First-principles data

| Formula | Symmetry | Case | Method | Remark | Result |
|---|---|---|---|---|---|
| M-type LuTaO4 | C2/c | -0.8% biaxial strain in the (001) plane | HSE06+BSE | doubtful | E$_{b}$ (lowest direct exciton) 0.772 eV; excitation energy of the lowest-lying bright excitonic state 5.262 eV; RI at 589 nm (incl. excitons) 2.193 |
| HfTe | I41md | - | r2SCAN | without LO-TO splitting | top zone-centre optical mode 181 cm-1 |